DFT results

Compound  Case  Method  Remark  Stable charge across the gap of Si0.75Ge0.25 [e]
interstitial O near the interface of SiO2 on Si0.75Ge0.25(001) strained to Si  1.8 Å into the Si0.75Ge0.25 from interface 1, bonded to 2 Si at charge 0, bonded to 2 Si at charge -2  TASK  one site in one model; shallow levels aren't counted; the defect moves or rebonds away from this site  0.00